Computed values

wurtzite GaN [P63mc], As on N's site next to interstitial N, net spin 1 μB at charge 0 and 0 μB at charge -1 by r2SCAN + one-dimensional multiphonon theory with HSE06 coupling (remark: the pair isn't bound at some charges; such values missed their lab check badly, and real capture can be far faster) => direct non-radiative multiphonon capture cross-section for electrons at 300 K, defect initially in charge state 0 4.1e-17 cm²
ordered Hf0.5Zr0.5O2 [Pc, No. 7], Sc(Hf) center, net spin 1 μB at charge 0 and 0 μB at charge -1 by HSE06 + one-dimensional multiphonon theory (remark: the same atoms are lower as another defect; the host also self-traps holes; from an extrapolated curve; near or past the s-wave limit, so it only shows fast capture; such values missed their lab check badly, and real capture can be far faster) => direct MPE hole capture cross section at 300 K (initial charge -1) 1.7e-13 cm², direct MPE hole capture cross section at 150 K (initial charge -1) 3.1e-13 cm², direct MPE hole capture cross section at 450 K (initial charge -1) 1.2e-13 cm², C_p (300 K, direct multiphonon capture, defect charge q = -1 before capture) 1.3e-06 cm³/s, thermal activation energy of σ_p near 300 K, hole capture by the defect in charge state -1 -0.02 eV
3C-SiC [F-43m, No. 216], Ag(Si) center, net spin 3 μB at charge 0 and 2 μB at charge -1 by DD-r2SCAN + one-dimensional multiphonon theory with HSE06 coupling (remark: the spin is unsure; from an extrapolated curve; such values missed their lab check badly, and real capture can be far faster) => direct non-radiative multiphonon capture cross-section for electrons at 300 K, defect initially in charge state 0 3.8e-17 cm²
rutile TiO2 [P42/mnm], Cr on Ti's site, net spin 2 μB at charge 0 and 3 μB at charge -1 by r2SCAN + one-dimensional multiphonon theory with HSE06 coupling (remark: depends on the cell's size; the host also self-traps holes; near or past the s-wave limit, so it only shows fast capture; such values missed their lab check badly, and real capture can be far faster) => direct MPE hole capture cross section at 300 K (initial charge -1) 2.4e-14 cm²
indium gallium zinc oxide InGaZnO4 [P2/m, No. 10], V(Zn)-Sn(Ga) associate, with its cations ordered, net spin 1 μB at charge 0 and 0 μB at charge -1 by HISS + one-dimensional multiphonon theory with HSE06 coupling (remark: one charge is never the lowest (negative U); from an extrapolated curve; near or past the s-wave limit, so it only shows fast capture; such values missed their lab check badly, and real capture can be far faster) => direct MPE hole capture cross section at 300 K (initial charge -1) 4.7e-13 cm²
sapphire (Al2O3), V(O)-Ge(Al) associate, net spin 1 μB at charge -2 and 0 μB at charge -3 by r2SCAN + one-dimensional multiphonon theory with HSE06 coupling (remark: the same atoms are lower as another defect; a lower electronic state was found; such values missed their lab check badly, and real capture can be far faster) => direct non-radiative multiphonon capture cross-section for electrons at 300 K, defect initially in charge state -2 4.8e-20 cm²
bixbyite In2O3 [Ia-3, No. 206], F(i) center, net spin 2 μB at charge +1 and 1 μB at charge 0 by HISS + one-dimensional multiphonon theory with HSE06 coupling (remark: the same atoms are lower as another defect; the host also self-traps holes; from an extrapolated curve; such values missed their lab check badly, and real capture can be far faster) => direct MPE hole capture cross section at 300 K (initial charge 0) 1e-15 cm²
beta-Si3N4, V(N)-C(N) associate, on the N site with 3 Si neighbours at a mean 1.73 Å and the N site with 3 Si neighbours at a mean 1.74 Å, net spin 0 μB at charge 0 and 1 μB at charge -1 by r2SCAN + one-dimensional multiphonon theory with HSE06 coupling (remark: other routes probably dominate; such values missed their lab check badly, and real capture can be far faster) => direct MPE hole capture cross section at 300 K (initial charge -1) 5.1e-21 cm²
monoclinic HfO2 [P2_1/c, No. 14], V(O)-V(O) associate, on the O site with 4 Hf neighbours at a mean 2.20 Å and the O site with 4 Hf neighbours at a mean 2.20 Å, net spin 0 μB at charge 0 and 1 μB at charge -1, in a metastable form at charge 0 by HISS + one-dimensional multiphonon theory with HSE06 coupling (remark: other routes probably dominate; such values missed their lab check badly, and real capture can be far faster) => direct non-radiative multiphonon capture cross-section for electrons at 300 K, defect initially in charge state 0 3e-18 cm²
aluminum nitride AlN, V(N)-Ca(Al) associate, net spin 0 μB at charge 0 and 1 μB at charge -1 by r2SCAN + one-dimensional multiphonon theory with HSE06 coupling (remark: the carrier changes its orbital on the way; from an extrapolated curve; such values missed their lab check badly, and real capture can be far faster) => direct non-radiative multiphonon capture cross-section for electrons at 300 K, defect initially in charge state 0 4.7e-16 cm²
zinc oxide ZnO, O(i) center, net spin 1 μB at charge +1 and 0 μB at charge 0 by DD-r2SCAN + one-dimensional multiphonon theory with HSE06 coupling (remark: such values missed their lab check badly, and real capture can be far faster) => direct MPE hole capture cross section at 300 K (initial charge 0) 1.2e-15 cm²